DFT results

With HSE06, we obtain for an Al substitutional adjacent to an Au substitutional in diamond cubic Si [Fd-3m] (charge -1, spin 1/2, about Cs symmetry, nucleus: Si with 4 Si at 2.36 Å, 3.82 Å from the atom with the most spin, mean of 2 alike) (remark: the isotropic part lacks core polarization) a Fermi-contact hyperfine coupling a for silicon-29 of -23.2 MHz and an anisotropic ²⁹Si hyperfine constant b (A∥ = a + 2b) of -4.18 MHz.

Calculations on C on O's site next to N on O's site in alpha-quartz SiO2 [P3221] (charge 0, spin 1/2, about C1 symmetry, nucleus: Si with 3 O at 1.62 to 1.64 Å and 1 C at 1.87 Å, 1.87 Å from the atom with the most spin) with DD-PBE0 on HSE06 geometries (remark: the isotropic part lacks core polarization) yield a Fermi-contact hyperfine coupling a for silicon-29 of 38.2 MHz and an anisotropic ²⁹Si hyperfine constant b (A∥ = a + 2b) of -3.25 MHz.

Calculations on a C-for-Si substitution in beta-Si3N4 [P6_3/m] (charge +1, spin 1/2, about Cs symmetry, nucleus: Si with 4 N at 1.73 Å, 1.73 Å from the atom with the most spin) with PBEsol on HSE06 geometries (remark: the isotropic part lacks core polarization) yield a Fermi-contact hyperfine coupling a for silicon-29 of 25.2 MHz and an anisotropic ²⁹Si hyperfine constant b (A∥ = a + 2b) of 0.64 MHz.

Calculations on the Si vacancy adjacent to interstitial H in 4H-SiC (4H polytype, charge -2, spin 1/2, on the quasi-cubic site of Si, about C1 symmetry, nucleus: Si with 4 C at 1.83 to 1.90 Å, 1.83 Å from the atom with the most spin, the higher in isotropic coupling's size of 2 such) with PBEsol on HSE06 geometries (remark: the isotropic part lacks core polarization) yield a Fermi-contact hyperfine coupling a for silicon-29 of 22.0 MHz and an anisotropic ²⁹Si hyperfine constant b (A∥ = a + 2b) of 0.23 MHz.